formula & symmetry & method & optimally tuned short-range exact-exchange fraction [%] & Wannier function spread (tuning orbital) [Å²] \\
\hline
SbO5P & C2/c & an optimally tuned hybrid (PBE-based) & 27.7 & 0.82 \\
SnMgCu2Te4 & I-42m & an optimally tuned hybrid (PBE-based) & 32.7 & 3.06 \\
Ga2GeSe & I-42d & an optimally tuned hybrid (PBE-based) & 24.9 & 4.49 \\
RhSc3O6 & Ia-3 & an optimally tuned hybrid (PBE-based) & 18.8 & 2.86 \\
ZnMo2Re2S8 & Imm2 & an optimally tuned hybrid (PBE-based) & 7.6 & 3.08 \\
Be2SrN2 & I4/mcm & an optimally tuned hybrid (PBE-based) & 23.9 & 1.88 \\
ScBiSe3 & P21/m & an optimally tuned hybrid (PBE-based) & 31.4 & 2.47 \\
KGe2N3 & Cmc21 & an optimally tuned hybrid (PBE-based) & 21.9 & 1.64 \\
CaCd2As2 & P-3m1 & an optimally tuned hybrid (PBE-based) & 23.4 & 4.06 \\
Ti4Ag2O9 & C2/m & an optimally tuned hybrid (PBE-based) & 41.6 & 0.75 \\
Zn2BaO3 & Immm & an optimally tuned hybrid (PBE-based) & 24.8 & 1.42 \\
defect chalcopyrite CdIn2Te4 & I-4 & an optimally tuned hybrid (PBE-based) & 30.2 & 3.57 \\